Relaxed structures from a DFT study of these cases:
- C on O's site with added H near the interface of amorphous Al2O3 on amorphous InGaZn4O7
- C on O's site near the interface of amorphous Al2O3 on amorphous InGaZn4O7

They can include metastable forms and reference structures, such as a clean host or a free molecule. Learned potentials proposed many of the starting structures, and made any amorphous part.

A periodic cell (Al52CGa11HIn11O154Zn44, charge +4, net moment 1 μB), relaxed in r2SCAN:
274
Lattice="11 0 0 0 11 0 0 0 25.5228" pbc="T T T"
O 2.21 0.287 0.034
Al 3.635 1.337 0.018
Zn 2.539 6.769 0.047
Zn 3.568 4.257 0.097
Zn 0.57 1.292 0.191
O 5.483 3.719 0.16
Al 10.695 4.564 0.325
O 8.635 7.806 0.277
Zn 5.14 8.682 0.433
Ga 6.672 0.503 0.521
Zn 10.601 7.868 0.491
O 7.049 9.74 0.64
In 7.624 5.88 0.687
O 3.233 8.751 0.753
Zn 8.648 2.329 1.381
O 3.022 5.576 1.414
O 6.048 7.239 1.494
O 3.91 1.915 1.686
O 10.434 1.548 1.846
O 7.765 3.977 2.036
O 6.893 1.359 2.147
O 10.848 4.453 2.129
In 5.723 3.158 2.239
O 0.791 7.622 2.169
In 7.755 8.479 2.218
Zn 4.474 6.518 2.341
Zn 1.341 5.747 2.447
Zn 2.322 8.85 2.507
O 8.677 6.594 2.624
Zn 10.599 10.903 2.812
Ga 3.026 0.945 2.977
O 1.641 10.667 2.974
Zn 0.352 2.779 3.159
O 9.502 9.355 3.201
O 4.902 4.842 3.256
In 8.994 4.768 3.571
Zn 10.46 7.657 3.567
O 3.774 7.909 3.574
O 6.957 9.597 3.789
O 4.397 10.983 3.761
Zn 6.386 0.6 3.859
O 2.15 2.37 3.886
Zn 5.127 9.113 4.294
O 5.407 2.447 4.448
O 1.926 5.46 4.371
In 3.442 3.878 4.577
O 10.254 3.405 4.734
Zn 5.843 5.735 4.687
Ga 8.669 10.01 4.837
O 10.31 0.228 4.868
O 0.97 8.471 4.892
Zn 1.149 10.416 4.935
Zn 2.587 7.262 4.98
O 9.931 6.402 5.064
O 7.6 4.89 5.21
O 7.635 0.435 5.495
O 6.535 7.334 5.469
Zn 4.308 0.716 5.579
In 0.395 4.902 5.739
Ga 8.215 6.651 5.903
Zn 9.365 1.619 5.951
O 4.66 4.746 5.997
O 2.444 0.288 6.123
In 6.419 3.273 6.176
O 4.929 9.744 6.19
O 9.01 8.842 6.317
Zn 1.32 1.734 6.548
O 1.813 3.59 6.671
In 10.977 8.134 6.667
O 3.213 7.674 6.758
Zn 5.24 7.913 6.848
Zn 6.474 10.771 6.963
O 5.333 1.475 7.09
O 8.173 2.546 7.188
Zn 3.022 9.649 7.214
O 0.568 6.244 7.402
O 10.714 1.544 7.573
O 8.659 6.646 7.7
Zn 4.594 5.184 7.875
O 1.069 9.386 7.941
O 6.171 4.147 8.186
Zn 2.303 6.853 8.222
O 5.471 6.866 8.442
Zn 4.09 1.336 8.51
Ga 1.879 3.738 8.538
Zn 9.652 2.9 8.578
In 8.511 8.588 8.609
O 6.732 9.734 8.584
Zn 0.13 10.973 8.599
Zn 6.955 2.51 8.799
Zn 7.205 5.714 8.861
Zn 10.16 5.721 8.851
O 3.891 10.298 8.948
O 3.02 5.11 8.992
O 2.545 2.159 9.182
O 0.269 4.045 9.343
O 8.673 4.495 9.424
O 9.46 10.211 9.536
Zn 5.931 8.241 9.681
O 5.523 1.743 9.977
O 2.549 7.52 10.04
O 8.425 2.071 10.13
O 10.475 7.186 10.1
O 7.602 7.345 10.139
Zn 5.379 10.751 10.238
O 1.002 0.077 10.385
In 2.5 9.614 10.37
Ga 8.322 0.299 10.59
Zn 3.341 5.655 10.865
Ga 1.002 7.212 11.079
In 2.165 1.643 11.197
Ga 8.363 3.8 11.152
Zn 0.256 4.38 11.319
Zn 10.555 9.875 11.261
O 6.898 10.41 11.327
Ga 5.388 2.796 11.446
O 3.734 0.041 11.53
O 3.642 3.59 11.506
O 6.56 4.192 11.499
Zn 8.938 7.022 11.502
O 5.136 7.754 11.619
O 9.521 5.106 11.869
C 4.908 6.62 11.905
O 1.109 8.837 11.905
O 0.485 2.586 11.987
O 1.576 5.696 12.024
O 9.383 0.238 12.146
H 3.359 3.867 12.407
O 9.323 8.649 12.496
Ga 10.051 1.765 12.866
O 8.511 2.812 12.927
Zn 7.86 9.806 12.95
Zn 6.464 5.528 12.98
O 5.572 1.781 13.124
Al 4.165 0.464 13.185
O 2.954 1.724 13.425
Zn 10.91 8.664 13.596
Zn 9.652 5.369 13.828
O 7.988 6.358 13.781
Al 1.65 5.827 14.029
O 2.714 7.394 13.992
Ga 7.158 2.549 14.137
Zn 1.394 2.657 14.136
Zn 4.296 3.083 14.226
O 3.048 4.592 14.21
O 0.088 6.857 14.225
O 4.128 10.07 14.238
O 0.231 4.295 14.277
O 10.895 1.407 14.399
O 6.219 4.148 14.418
O 5.939 7.986 14.534
O 1.099 9.82 14.588
O 7.05 10.366 14.59
Zn 4.386 6.92 14.744
Al 2.674 9.04 14.73
Al 7.517 7.343 15.202
Al 5.558 9.614 15.361
Al 0.22 0.096 15.474
O 7.731 1.778 15.705
Al 7.957 0.045 15.927
O 9.094 7.846 15.948
O 9.605 10.437 15.905
O 1.474 5.676 16.031
Al 10.899 6.849 16.012
O 1.858 3.074 16.06
Al 0.261 4.199 16.114
O 4.657 3.161 16.161
Al 3.033 4.393 16.174
Al 6.019 4.643 16.185
O 4.394 5.694 16.231
O 9.917 5.435 16.444
O 6.94 6.227 16.448
O 3.219 8.698 16.357
O 5.273 0.075 16.585
O 6.478 8.861 16.818
O 0.9 0.468 16.96
O 7.453 3.94 17.049
O 0.403 8.268 16.994
Al 9.806 9.062 17.001
Al 4.735 1.683 17.191
O 10.719 3.018 17.255
Al 1.416 2.028 17.5
Al 8.497 5.305 17.549
Al 7.727 2.23 17.563
O 7.652 0.136 17.716
Al 2.048 8.708 17.684
O 3.181 1.491 17.925
Al 3.691 6.203 17.862
O 3.117 4.562 18.014
Al 6.532 7.462 18.01
Al 6.066 10.224 18.058
O 6.055 2.272 18.275
O 2.522 7.25 18.563
O 5.199 6.455 18.654
O 7.887 6.575 18.698
O 9.463 9.441 18.679
O 9.007 1.891 18.785
O 2.196 10.008 18.832
Al 10.367 3.125 19.037
O 9.246 4.534 19.038
O 1.268 2.795 19.13
O 6.01 8.806 19.181
O 5.047 0.111 19.347
Al 9.04 0.167 19.267
Al 3.264 0.345 19.26
Al 2.54 4.028 19.633
Al 5.756 3.054 19.812
O 1.187 5.289 20.015
O 6.552 4.598 20.136
O 0.718 8.382 20.146
Al 9.984 8.419 20.05
O 3.987 3.021 20.202
Al 8.329 5.534 20.197
O 10.671 0.258 20.281
Al 5.322 5.841 20.323
Al 1.99 6.982 20.311
Al 1.166 10.109 20.427
O 9.535 6.846 20.546
O 7.78 10.923 20.521
O 3.637 5.525 20.669
Al 5.042 8.595 20.655
O 2.442 0.353 20.823
Al 6.101 0.309 20.879
O 10.499 3.081 20.928
O 3.307 8.294 20.977
O 5.964 2.025 21.221
O 5.892 7.154 21.332
Al 0.535 4.436 21.407
O 9.363 9.112 21.56
Al 10.754 1.478 21.658
O 5.321 9.955 21.698
Al 4.338 2.569 21.933
O 2.136 3.805 22.036
O 8.332 5.539 22.058
O 1.817 6.609 22.129
Al 9.019 7.301 22.216
Al 8.433 10.504 22.208
O 0.923 10.025 22.382
O 9.249 1.148 22.516
Al 3.271 5.32 22.529
Al 2.346 0.28 22.598
Al 2.946 8.065 22.743
O 3.978 1.095 22.817
O 4.725 4.069 22.843
O 1.076 1.602 22.921
O 6.869 0.286 23.025
O 10.769 4.833 22.977
O 4.181 6.834 23.229
Al 5.973 7.216 23.216
O 7.666 7.839 23.171
O 10.423 7.52 23.308
O 7.554 3.368 23.433
Al 8.944 4.574 23.359
Al 5.092 10.534 23.423
Al 10.657 9.306 23.475
O 3.257 9.818 23.504
Al 7.913 1.649 23.558
Al 0.769 6.361 23.65
Al 1.615 3.241 23.747
O 9.008 9.948 23.876
Al 6.042 4.18 24.052
O 2.297 5.092 24.119
O 5.776 8.876 24.147
O 1.883 7.879 24.196
O 6.468 5.849 24.344
Al 7.771 8.899 24.614
O 2.992 2.692 24.713
Al 2.142 9.542 25.038
O 5.067 0.384 25.127
O 0.381 3.126 25.098
O 9.081 4.751 25.138
O 0.32 9.555 25.17
O 8.05 1.455 25.288
O 0.393 6.125 25.453

A periodic cell (Al52CGa11HIn11O154Zn44, charge +3), relaxed in r2SCAN:
274
Lattice="11 0 0 0 11 0 0 0 25.5228" pbc="T T T"
O 2.202 0.293 0.007
Al 3.634 1.337 0.026
Zn 3.564 4.276 0.097
Zn 2.46 6.792 0.112
Zn 0.578 1.315 0.182
O 5.485 3.741 0.168
O 8.628 7.791 0.245
Al 10.688 4.57 0.331
Zn 5.129 8.668 0.421
Ga 6.673 0.501 0.518
Zn 10.586 7.874 0.509
O 7.046 9.736 0.607
In 7.617 5.864 0.694
O 3.226 8.761 0.755
Zn 8.652 2.323 1.398
O 3.018 5.576 1.424
O 6.04 7.232 1.477
O 3.924 1.898 1.694
O 10.452 1.559 1.833
O 6.905 1.355 2.138
O 7.778 3.977 2.055
O 10.857 4.458 2.129
In 5.737 3.159 2.248
O 0.82 7.61 2.156
In 7.766 8.474 2.174
Zn 4.476 6.517 2.355
Zn 1.346 5.732 2.488
Zn 2.344 8.851 2.53
O 8.672 6.594 2.601
Zn 10.658 10.896 2.763
Ga 3.057 0.944 3.013
O 1.672 10.667 2.987
O 9.54 9.359 3.079
Zn 0.358 2.78 3.162
O 4.901 4.844 3.264
In 8.986 4.793 3.612
Zn 10.485 7.674 3.569
O 3.791 7.914 3.585
O 6.979 9.634 3.708
O 4.421 10.982 3.795
Zn 6.393 0.626 3.877
O 2.168 2.378 3.885
Zn 5.202 9.069 4.31
O 5.496 2.463 4.412
O 1.948 5.46 4.391
In 3.453 3.874 4.59
O 10.258 3.388 4.726
Zn 5.854 5.717 4.707
Ga 8.679 10.014 4.718
O 10.319 0.207 4.82
O 0.974 8.455 4.885
O 9.96 6.36 5.027
Zn 2.598 7.274 4.997
Zn 1.146 10.402 4.964
O 7.617 4.957 5.26
O 6.49 7.375 5.383
O 7.667 0.393 5.502
Zn 4.352 0.615 5.64
In 0.399 4.885 5.739
Zn 9.415 1.587 5.928
Ga 8.228 6.837 5.883
O 4.683 4.7 6.011
O 8.983 8.709 6.021
O 2.466 0.265 6.132
In 6.472 3.262 6.153
O 4.983 9.719 6.2
Zn 1.405 1.725 6.628
In 10.913 8.11 6.643
O 1.831 3.6 6.683
O 3.223 7.682 6.778
Zn 5.251 7.9 6.85
Zn 6.565 10.662 6.993
O 5.415 1.425 7.078
O 8.246 2.546 7.149
Zn 2.974 9.625 7.265
O 0.583 6.238 7.398
O 10.755 1.549 7.574
O 8.716 6.758 7.711
O 0.972 9.436 7.825
Zn 4.631 5.09 7.902
O 6.216 4.053 8.19
Zn 2.332 6.813 8.227
O 5.593 6.748 8.322
Zn 4.157 1.314 8.512
Zn 9.724 2.917 8.556
Ga 1.922 3.763 8.552
O 6.789 9.584 8.616
Zn 0.147 10.987 8.635
Zn 7.028 2.385 8.706
Zn 7.265 5.644 8.789
Zn 10.224 5.738 8.856
O 3.895 10.317 8.928
O 3.068 5.117 9.033
In 8.598 8.485 8.965
O 2.599 2.171 9.143
O 0.33 4.068 9.393
O 8.757 4.505 9.376
O 9.497 10.251 9.605
Zn 5.912 8.039 9.68
O 5.663 1.635 9.909
O 2.394 7.66 9.946
O 8.504 2.092 10.122
O 10.396 7.239 10.114
Zn 5.455 10.636 10.188
O 7.559 7.177 10.279
O 1.059 0.148 10.403
In 2.577 9.698 10.458
Ga 8.363 0.345 10.654
Zn 3.555 5.359 10.991
Ga 8.401 3.792 11.089
Ga 0.973 7.256 11.069
In 2.228 1.766 11.209
O 4.711 8.215 11.164
Ga 5.446 2.739 11.325
Zn 10.64 10.001 11.335
O 6.952 10.432 11.346
O 6.585 4.202 11.413
Zn 0.283 4.416 11.384
O 3.782 0.148 11.519
C 3.963 7.247 11.498
O 3.778 3.496 11.558
Zn 8.928 7.012 11.643
O 9.489 5.086 11.92
O 1.13 8.872 11.942
O 0.471 2.608 12.019
O 1.499 5.776 12.078
O 9.41 0.287 12.213
H 3.25 7.54 12.282
O 9.352 8.699 12.486
Ga 10.017 1.845 12.917
O 8.438 2.83 12.94
Zn 6.803 5.352 12.935
Zn 7.866 9.804 12.958
O 5.568 1.782 13.083
Al 4.157 0.53 13.198
O 2.9 1.744 13.446
Zn 10.925 8.706 13.615
Zn 4.102 3.388 13.657
O 8.008 6.47 13.794
Zn 9.656 5.395 13.899
Ga 7.043 2.511 14.12
Al 1.57 5.891 14.094
O 2.586 7.483 14.119
Zn 1.362 2.657 14.172
O 4.081 10.112 14.229
O 0.263 4.341 14.297
O 3.053 4.802 14.334
O -0.001 6.908 14.261
O 6.176 4.175 14.358
O 10.813 1.5 14.48
O 5.816 7.93 14.524
O 1.055 9.914 14.613
O 7.013 10.281 14.597
Zn 4.26 6.862 14.762
Al 2.625 9.135 14.79
Al 7.429 7.401 15.244
Al 5.474 9.581 15.347
Al 0.156 0.161 15.51
O 7.645 1.749 15.687
Al 7.886 0.023 15.92
O 9.554 10.466 15.909
O 9.025 7.876 16.006
O 1.856 3.114 16.067
O 4.668 3.174 16.109
Al 0.282 4.266 16.146
Al 5.985 4.617 16.143
O 1.371 5.769 16.101
Al 10.835 6.881 16.053
Al 3.155 4.302 16.178
O 4.402 5.703 16.297
O 9.838 5.439 16.401
O 6.922 6.202 16.441
O 3.209 8.813 16.403
O 5.258 0.066 16.567
O 6.426 8.819 16.791
O 0.838 0.515 17.001
O 7.423 3.918 17.018
O 0.365 8.317 17.008
Al 9.768 9.102 17.011
Al 4.716 1.699 17.124
O 10.737 3.077 17.277
Al 1.403 2.068 17.51
Al 7.689 2.215 17.54
Al 8.438 5.301 17.523
O 7.616 0.115 17.713
Al 2.017 8.73 17.702
O 3.174 1.502 17.897
Al 3.645 6.182 17.883
O 3.105 4.532 18.032
Al 6.488 7.447 18.013
Al 6.027 10.218 18.04
O 6.024 2.252 18.259
O 2.487 7.257 18.564
O 8.99 1.89 18.749
O 5.146 6.482 18.686
O 7.838 6.561 18.697
O 9.445 9.465 18.693
O 2.162 10.033 18.845
Al 10.342 3.137 19.037
O 9.209 4.536 19.022
O 1.257 2.782 19.164
O 6.009 8.813 19.173
O 5.017 0.097 19.342
Al 9.025 0.18 19.269
Al 3.241 0.373 19.252
Al 2.524 4.021 19.66
Al 5.729 3.041 19.793
O 1.164 5.297 20.016
Al 9.97 8.435 20.049
O 6.521 4.585 20.127
O 3.967 2.995 20.211
Al 8.306 5.539 20.183
O 0.702 8.397 20.157
O 10.655 0.275 20.289
Al 5.301 5.833 20.329
Al 1.963 6.993 20.312
Al 1.149 10.129 20.434
O 9.511 6.858 20.524
O 7.771 10.937 20.524
Al 5.035 8.591 20.643
O 3.619 5.502 20.673
O 2.434 0.365 20.83
Al 6.082 0.298 20.853
O 10.464 3.093 20.929
O 3.301 8.288 20.974
O 5.959 2.013 21.206
O 5.884 7.15 21.324
Al 0.509 4.444 21.406
O 9.351 9.122 21.555
Al 10.743 1.492 21.663
O 5.321 9.95 21.693
Al 4.349 2.556 21.934
O 2.111 3.813 22.029
O 8.322 5.542 22.045
O 1.808 6.614 22.127
Al 9.011 7.307 22.202
Al 8.424 10.512 22.209
O 0.91 10.039 22.388
O 9.24 1.155 22.522
Al 3.256 5.316 22.529
Al 2.338 0.285 22.604
Al 2.949 8.057 22.745
O 3.975 1.092 22.823
O 4.714 4.059 22.845
O 1.07 1.613 22.923
O 6.864 0.284 23.039
O 10.748 4.85 22.971
O 7.655 7.85 23.147
O 4.179 6.819 23.214
Al 5.967 7.212 23.205
O 10.419 7.525 23.29
O 7.541 3.371 23.428
Al 8.927 4.584 23.357
Al 5.089 10.531 23.421
Al 10.651 9.308 23.478
O 3.251 9.814 23.496
Al 7.906 1.653 23.564
Al 0.761 6.365 23.646
Al 1.618 3.252 23.749
O 9.005 9.95 23.873
Al 6.033 4.183 24.052
O 2.282 5.089 24.115
O 5.758 8.866 24.134
O 1.886 7.873 24.198
O 6.476 5.849 24.327
Al 7.763 8.897 24.597
O 2.991 2.699 24.725
Al 2.137 9.542 25.034
O 5.064 0.383 25.125
O 0.377 3.142 25.089
O 9.074 4.747 25.136
O 0.316 9.546 25.172
O 8.051 1.465 25.29
O 0.376 6.134 25.444

A periodic cell (Al52CGa11HIn11O154Zn44, charge +3), relaxed in r2SCAN:
274
Lattice="11 0 0 0 11 0 0 0 25.5228" pbc="T T T"
O 2.196 0.29 0.02
Al 3.625 1.336 0.039
Zn 3.558 4.271 0.093
Zn 2.461 6.786 0.098
Zn 0.575 1.318 0.184
O 5.476 3.729 0.171
O 8.631 7.796 0.244
Al 10.685 4.569 0.323
Zn 5.129 8.662 0.418
Ga 6.668 0.503 0.514
Zn 10.589 7.874 0.514
O 7.044 9.737 0.599
In 7.618 5.866 0.695
O 3.226 8.756 0.75
Zn 8.647 2.318 1.401
O 3.02 5.578 1.417
O 6.04 7.23 1.478
O 3.909 1.895 1.71
O 10.452 1.557 1.835
O 6.898 1.35 2.138
O 7.776 3.976 2.058
O 10.863 4.453 2.12
O 0.817 7.605 2.156
In 7.767 8.477 2.168
In 5.735 3.159 2.258
Zn 4.479 6.509 2.36
Zn 1.35 5.728 2.485
Zn 2.351 8.834 2.528
O 8.674 6.593 2.602
Zn 10.669 10.896 2.769
Ga 3.058 0.929 3.03
O 1.677 10.647 2.993
O 9.543 9.363 3.07
Zn 0.355 2.781 3.16
O 4.891 4.838 3.276
In 8.977 4.791 3.621
Zn 10.475 7.664 3.567
O 3.796 7.907 3.592
O 6.978 9.626 3.708
O 4.422 10.971 3.815
Zn 6.384 0.622 3.883
O 2.154 2.347 3.925
Zn 5.217 9.042 4.34
O 5.51 2.464 4.415
O 1.952 5.447 4.387
In 3.451 3.858 4.612
O 10.261 3.385 4.724
Zn 5.844 5.704 4.729
Ga 8.679 10.008 4.706
O 10.338 0.198 4.832
O 0.969 8.416 4.888
O 9.951 6.348 5.029
Zn 2.607 7.259 5.007
Zn 1.156 10.349 4.962
O 7.612 4.952 5.271
O 6.47 7.363 5.416
O 7.673 0.383 5.506
Zn 4.344 0.575 5.666
In 0.397 4.884 5.731
Ga 8.219 6.836 5.898
Zn 9.407 1.546 5.96
O 4.68 4.688 6.032
O 8.979 8.696 5.99
O 2.458 0.218 6.147
In 6.474 3.246 6.17
O 5.004 9.703 6.226
Zn 1.351 1.704 6.47
O 1.836 3.561 6.635
In 10.89 8.088 6.643
O 3.237 7.66 6.786
Zn 5.259 7.894 6.905
Zn 6.584 10.653 7.014
O 5.409 1.405 7.081
O 8.255 2.526 7.168
Zn 2.972 9.597 7.305
O 0.58 6.22 7.394
O 10.794 1.526 7.584
O 8.726 6.789 7.725
O 0.985 9.371 7.84
Zn 4.656 5.109 7.922
O 6.241 4.075 8.187
Zn 2.308 6.827 8.232
O 5.583 6.772 8.407
Zn 4.17 1.264 8.527
Ga 1.919 3.678 8.494
Zn 9.743 2.898 8.568
Zn 0.248 10.97 8.649
O 6.832 9.59 8.654
Zn 7.06 2.428 8.75
Zn 7.281 5.664 8.827
Zn 10.229 5.734 8.86
O 3.039 5.075 8.972
In 8.653 8.491 9.035
O 3.945 10.239 8.97
O 2.643 2.153 9.184
O 0.355 4.045 9.365
O 8.776 4.507 9.373
O 9.566 10.269 9.623
Zn 5.945 8.072 9.755
O 5.671 1.655 9.909
O 2.5 7.518 10.015
O 8.542 2.114 10.142
O 10.421 7.252 10.103
Zn 5.536 10.665 10.191
O 7.597 7.181 10.313
O 1.188 0.052 10.409
In 2.717 9.566 10.565
Ga 8.439 0.369 10.665
Zn 3.094 5.214 10.91
Ga 8.416 3.839 11.125
Ga 0.984 7.262 11.056
In 2.283 1.695 11.232
Ga 5.479 2.796 11.307
Zn 0.279 4.368 11.349
O 6.629 4.213 11.408
O 4.877 8.031 11.4
Zn 10.719 10.018 11.351
O 7.025 10.456 11.356
O 3.886 0.09 11.544
O 3.811 3.548 11.58
Zn 8.911 7.009 11.732
O 9.572 5.11 11.882
O 0.533 2.589 12.005
O 1.554 5.745 12.037
O 1.177 8.838 11.972
O 9.484 0.312 12.229
C 4.941 7.081 12.228
O 9.388 8.726 12.486
Zn 6.389 5.736 12.729
H 4.013 7.064 12.826
Ga 10.074 1.877 12.942
O 8.517 2.888 12.956
Zn 7.942 9.869 12.979
O 5.621 1.827 13.071
Al 4.239 0.56 13.206
O 2.951 1.746 13.41
Zn 10.94 8.695 13.631
Zn 4.192 3.451 13.663
O 7.971 6.417 13.702
Zn 9.592 5.324 13.871
Ga 7.075 2.648 14.091
Al 1.575 5.888 14.14
O 2.586 7.486 14.118
Zn 1.442 2.711 14.155
O 10.992 6.884 14.229
O 4.102 10.14 14.243
O 0.224 4.329 14.294
O 6.145 4.275 14.292
O 2.961 4.711 14.347
O 10.883 1.537 14.494
O 5.834 7.989 14.529
O 1.06 9.94 14.602
O 7.036 10.35 14.586
Al 2.623 9.166 14.745
Zn 4.211 7.107 15.073
Al 7.456 7.35 15.153
Al 5.527 9.651 15.341
Al 0.173 0.185 15.514
O 7.663 1.824 15.662
Al 7.915 0.102 15.894
O 9.014 7.889 15.947
O 9.562 10.489 15.878
Al 10.803 6.875 16.021
O 1.827 3.101 16.091
O 4.66 3.19 16.085
Al 0.248 4.251 16.136
Al 5.967 4.653 16.089
O 1.338 5.764 16.1
Al 3.128 4.284 16.179
O 4.36 5.697 16.319
O 9.807 5.442 16.39
O 6.891 6.243 16.41
O 3.194 8.758 16.362
O 5.252 0.108 16.558
O 6.371 8.864 16.808
O 0.813 0.505 17.032
O 7.385 3.958 17.002
O 0.343 8.312 16.978
Al 9.75 9.112 16.973
Al 4.703 1.727 17.117
O 10.708 3.079 17.285
Al 1.379 2.065 17.526
Al 7.674 2.258 17.527
Al 8.417 5.317 17.517
O 7.617 0.146 17.683
Al 1.998 8.701 17.68
O 3.161 1.507 17.894
Al 3.634 6.138 17.936
O 3.093 4.495 18.047
Al 6.474 7.478 17.999
Al 6.027 10.243 18.033
O 6.011 2.276 18.252
O 2.468 7.239 18.554
O 5.14 6.504 18.692
O 7.823 6.58 18.68
O 9.427 9.47 18.66
O 8.962 1.911 18.752
O 2.171 10.009 18.818
Al 10.316 3.147 19.04
O 9.183 4.545 19.012
Al 9.01 0.192 19.244
Al 3.236 0.36 19.232
O 1.232 2.775 19.178
O 6.019 8.835 19.184
O 5.013 0.112 19.333
Al 2.505 4.001 19.681
Al 5.72 3.05 19.791
O 1.15 5.298 20.013
Al 9.944 8.435 20.02
O 6.511 4.596 20.123
O 0.681 8.399 20.134
O 3.96 2.991 20.221
Al 8.287 5.548 20.175
O 10.642 0.278 20.271
Al 5.298 5.845 20.333
Al 1.94 6.997 20.307
Al 1.135 10.127 20.41
O 9.503 6.856 20.511
O 7.763 10.95 20.508
Al 5.031 8.598 20.639
O 3.615 5.502 20.666
Al 6.076 0.304 20.843
O 2.425 0.352 20.807
O 10.439 3.104 20.931
O 3.293 8.288 20.965
O 5.963 2.02 21.203
O 5.879 7.159 21.328
Al 0.487 4.454 21.404
O 9.313 9.116 21.523
Al 10.734 1.496 21.648
O 5.311 9.959 21.688
Al 4.358 2.553 21.935
O 2.092 3.821 22.015
O 8.307 5.55 22.037
O 1.798 6.619 22.12
Al 9.001 7.317 22.189
Al 8.418 10.517 22.193
O 0.898 10.037 22.371
O 9.236 1.156 22.513
Al 3.247 5.316 22.523
Al 2.331 0.281 22.583
Al 2.941 8.059 22.737
O 3.967 1.089 22.809
O 4.705 4.057 22.848
O 1.068 1.612 22.903
O 6.861 0.285 23.035
O 10.731 4.864 22.968
O 4.17 6.819 23.209
Al 5.96 7.213 23.208
O 7.651 7.842 23.156
O 10.413 7.536 23.274
O 7.533 3.373 23.427
Al 8.912 4.594 23.352
Al 5.082 10.535 23.416
Al 10.655 9.312 23.482
O 3.239 9.817 23.49
Al 7.904 1.653 23.56
Al 0.749 6.371 23.639
Al 1.615 3.247 23.738
O 9.006 9.95 23.856
Al 6.024 4.18 24.058
O 2.275 5.084 24.107
O 5.748 8.87 24.128
O 1.879 7.875 24.193
O 6.464 5.847 24.332
Al 7.767 8.9 24.592
O 2.982 2.692 24.724
Al 2.136 9.543 25.034
O 5.056 0.39 25.123
O 0.368 3.139 25.074
O 9.068 4.75 25.133
O 0.314 9.547 25.171
O 8.048 1.464 25.288
O 0.37 6.135 25.435
